Q: What does r2SCAN+rVV10 give for Ba2Pt4InBi3 (space group P-4m2, #115)?
A: The EFG Vzz (Ba) is -1.04 ×10²¹ V/m², the electric field gradient asymmetry η at the barium nucleus is 0.74, the magnitude of e²qQ/h at the Ba site is 5.94 MHz, the highest Ba NQR frequency is 3.23 MHz, the EFG Vzz (In) is -2.16 ×10²¹ V/m² and the electric field gradient asymmetry η at the indium nucleus is 0.00.

Task: estimate the DFT (r2SCAN) result for ZrCoGe (space group Pnma, #62).
Answer: EFG Vzz (Zr) -3.24 ×10²¹ V/m², electric field gradient asymmetry η at the zirconium nucleus 0.56, magnitude of e²qQ/h at the Zr site 13.8 MHz, highest Zr NQR frequency 3.92 MHz, EFG Vzz (Co) 4.13 ×10²¹ V/m² and electric field gradient asymmetry η at the cobalt nucleus 0.93

Q: What does DFT (r2SCAN) give for LaPuN2I (space group P21/m, #11)?
A: The EFG Vzz (La) is 11.4 ×10²¹ V/m², the electric field gradient asymmetry η at the lanthanum nucleus is 0.35, the magnitude of e²qQ/h at the La site is 56.7 MHz, the highest La NQR frequency is 12.0 MHz, the EFG Vzz (I) is -8.35 ×10²¹ V/m² and the electric field gradient asymmetry η at the iodine nucleus is 0.21.

Q: What does DFT (r2SCAN) give for Cr3C2 (space group R-3c, #167)?
A: The EFG Vzz (Cr) is -3.95 ×10²¹ V/m², the electric field gradient asymmetry η at the chromium nucleus is 0.82, the magnitude of e²qQ/h at the Cr site is 14.3 MHz, the highest Cr NQR frequency is 7.93 MHz, the EFG Vzz (C) is -0.68 ×10²¹ V/m² and the electric field gradient asymmetry η at the carbon nucleus is 0.68.

Q: What does DFT (r2SCAN) give for Mo5Rh6Pd (space group Immm)?
A: The EFG Vzz (Pd) is 2.84 ×10²¹ V/m², the electric field gradient asymmetry η at the palladium nucleus is 0.25, the magnitude of e²qQ/h at the Pd site is 45.4 MHz and the highest Pd NQR frequency is 13.4 MHz.

Q: What does DFT (r2SCAN) give for PbSnTeO6 (space group P-31c, #163)?
A: The EFG Vzz (O) is 10.2 ×10²¹ V/m², the electric field gradient asymmetry η at the oxygen nucleus is 0.89, the magnitude of e²qQ/h at the O site is 6.29 MHz and the highest O NQR frequency is 1.69 MHz.

Task: estimate the r2SCAN+rVV10 result for Cs2ZnPH (space group P21/m, #11).
Answer: EFG Vzz (Zn) 15.9 ×10²¹ V/m², electric field gradient asymmetry η at the zinc nucleus 0.29, magnitude of e²qQ/h at the Zn site 46.8 MHz, highest Zn NQR frequency 13.8 MHz, EFG Vzz (P) 2.37 ×10²¹ V/m² and electric field gradient asymmetry η at the phosphorus nucleus 0.25

Task: estimate the DFT (r2SCAN) result for Sc3MnGa5 (space group Amm2, #38).
Answer: EFG Vzz (Mn) -1.98 ×10²¹ V/m², electric field gradient asymmetry η at the manganese nucleus 0.05, magnitude of e²qQ/h at the Mn site 15.8 MHz and highest Mn NQR frequency 4.73 MHz